Calculated properties

## ZnCa5O6 (C2/m)
r2SCANh results
total magnetic moment per atom: 0.00 Bohr magnetons per atom

## MgCdSe2 (Pna21)
HSEsol results
total magnetic moment per atom: 0.00 Bohr magnetons per atom

## Li2P2S6 (P21/c)
r2SCAN+rVV10 results
total magnetic moment per atom: 0.00 Bohr magnetons per atom

## strontium yttrium niobate (P21/c)
r2SCANh results
total magnetic moment per atom: 0.00 Bohr magnetons per atom

## MoK2F6 (P-3m1)
r2SCAN+U results
remark: the magnetic order is undecided
total magnetic moment per atom: 0.22 Bohr magnetons per atom

## 2H-tungsten(IV) telluride (P63/mmc)
r2SCAN+rVV10 results
total magnetic moment per atom: 0.00 Bohr magnetons per atom

## ScAgSeS (R3m)
r2SCAN results
total magnetic moment per atom: 0.00 Bohr magnetons per atom

## Ca3UO6 (R-3)
r2SCAN+rVV10 results
total magnetic moment per atom: 0.00 Bohr magnetons per atom

## GaZnLa (P63/mmc)
r2SCAN results
total magnetic moment per atom: 0.00 Bohr magnetons per atom

## Mg30MnVO32 (P4/mmm)
r2SCAN+U results
remark: the magnetic order is undecided
total magnetic moment per atom: 0.03 Bohr magnetons per atom

## SrLi2Br4 (Pnma)
r2SCAN+rVV10 results
total magnetic moment per atom: 0.00 Bohr magnetons per atom

## Ga2SiSe (I-42d)
r2SCANh results
total magnetic moment per atom: 0.00 Bohr magnetons per atom

## IrAcI (R-3m)
rev-vdW-DF2 results
total magnetic moment per atom: 0.00 Bohr magnetons per atom

## AlTaO4 (Pbcn)
r2SCAN+rVV10 results
total magnetic moment per atom: 0.00 Bohr magnetons per atom

## AlCuTb2 (P4/mmm)
r2SCAN results
remark: 4f moments left out
total magnetic moment per atom: 0.00 Bohr magnetons per atom

## In2Li2SiS6 (Cc)
r2SCAN+rVV10 results
total magnetic moment per atom: 0.00 Bohr magnetons per atom

## Mn2VGe (Fm-3m)
r2SCAN results
total magnetic moment per atom: 1.24 Bohr magnetons per atom

## SnNaI3 (Cmc21)
HSE06+D3 results
total magnetic moment per atom: 0.00 Bohr magnetons per atom

## Ag3Ge (I4/mmm)
r2SCAN results
total magnetic moment per atom: 0.00 Bohr magnetons per atom

## Sn3Pb (P-4m2)
r2SCAN+rVV10 results
total magnetic moment per atom: 0.00 Bohr magnetons per atom

## In7Mg2 (C2/m)
r2SCAN results
total magnetic moment per atom: 0.00 Bohr magnetons per atom

## beta-trisilicon tetranitride
HSE06 results
total magnetic moment per atom: 0.00 Bohr magnetons per atom

## In5AuBa2 (Cmcm)
r2SCAN results
total magnetic moment per atom: 0.00 Bohr magnetons per atom

## AlNi2Ca (P63/mmc)
r2SCAN results
total magnetic moment per atom: 0.00 Bohr magnetons per atom

## antimony selenide bromide (Pnma)
HSE06+D3 results
total magnetic moment per atom: 0.00 Bohr magnetons per atom

## HfAg2Tl2Te4 (C222)
HSE06 results
total magnetic moment per atom: 0.00 Bohr magnetons per atom

## ZrGe2O6 (P42/mnm)
r2SCAN results
total magnetic moment per atom: 0.00 Bohr magnetons per atom

## AlGaO3 (R-3)
r2SCAN results
total magnetic moment per atom: 0.00 Bohr magnetons per atom

## ZnSr2Ge2O7 (P-421m)
r2SCAN+rVV10 results
total magnetic moment per atom: 0.00 Bohr magnetons per atom

## CeNi2Al (P63/mmc)
r2SCAN results
total magnetic moment per atom: 0.00 Bohr magnetons per atom

## potassium ozonide (I4/mcm)
r2SCAN+U results
total magnetic moment per atom: 0.00 Bohr magnetons per atom

## LaRb3F6 (P21/c)
r2SCAN results
total magnetic moment per atom: 0.00 Bohr magnetons per atom